r²SCAN+U run on triclinic As2O10Zn5 (space group P-1), spin polarization neglected finished: average volume per atom = 11.9 Å³/atom
r²SCAN+D4 run on monoclinic HfSeTe (space group P2_1/m) finished: average volume per atom = 29.2 Å³/atom
r2SCAN run on Ag7FeCr8Zr8S32 (space group Fmm2) finished: average volume per atom = 20.4 Å³/atom
HSE06 run on monoclinic Cd7Hg8O16Pd (space group C2/m), spin polarization neglected finished: average volume per atom = 16.1 Å³/atom
vdW-DF3-opt2 run on trigonal ScTe2 (space group P-3m1) finished: average volume per atom = 29.2 Å³/atom
HSE06 run on BaSrO2 (space group R-3m) finished: average volume per atom = 19.1 Å³/atom
PBEsol run on InSnO2 (space group R-3m) finished: average volume per atom = 15.8 Å³/atom
HSE06 run on triclinic Ca8Co7La8Nb8O48Pd (space group P1) finished: average volume per atom = 12.5 Å³/atom
PBEsol run on orthorhombic Ge3NiSr2 (space group Fmmm) finished: average volume per atom = 23.0 Å³/atom
r2SCAN run on monoclinic IrO6ScSr2 (space group C2/m) finished: average volume per atom = 12.7 Å³/atom
r²SCAN+rVV10 run on Nd3S2I5 (space group Pnma) finished: average volume per atom = 32.5 Å³/atom
r2SCAN run on ScCu4Sn (space group F-43m) finished: average volume per atom = 14.5 Å³/atom
r2SCAN run on rhombohedral Na8O6Zr (space group R-3) finished: average volume per atom = 12.8 Å³/atom
r2SCAN run on hexagonal Hf2NZn (space group P6_3/mmc) finished: average volume per atom = 15.5 Å³/atom
r2SCAN run on orthorhombic NaP3Sn3 (space group Pmc2_1) finished: average volume per atom = 26.9 Å³/atom
r2SCAN run on orthorhombic CoMn3Sc2 (space group Cmcm) finished: average volume per atom = 15.7 Å³/atom
r²SCAN+rVV10 run on Li2Pb2S3 (space group C2/m) finished: average volume per atom = 22.3 Å³/atom
HSE06+D3 run on CuAuInGaSe4 (space group I-4) finished: average volume per atom = 23.6 Å³/atom
r2SCAN run on trigonal thallium hexafluorogermanate (Tl2GeF6) (space group P-3m1) finished: average volume per atom = 15.9 Å³/atom
r2SCAN run on rhombohedral AlC24Mo24V12 (space group R-3), spin polarization neglected finished: average volume per atom = 11.1 Å³/atom
r²SCAN+rVV10 run on hexagonal Nb3Se8W (space group P6_3/mmc) finished: average volume per atom = 21.6 Å³/atom
r²SCAN+rVV10 run on triclinic Ag8RuS8Sb7 (space group P1) finished: average volume per atom = 25.0 Å³/atom
r2SCAN run on hexagonal Hf6Pb2Si (space group P-62m) finished: average volume per atom = 21.5 Å³/atom
r2SCAN run on rhombohedral F48Mo8SrY7 (space group R-3) finished: average volume per atom = 18.2 Å³/atom